With PBE, we obtain for orthorhombic GdO6Sc2Y (space group No. 26) a volume of 12.6 Å³ per atom.